B in a substitutional position at the Σ5 (210)[001] symmetric tilt grain boundary of diamond-type Si, substituting on the most compressed Si site, charge 0, one solute atom per 0.99 nm² / r²SCAN (remark: not checked against measurements; a carrier is delocalized, so it depends on the cell's size) / segregation energy from a substitutional site in bulk Si (negative if bound) -0.15 eV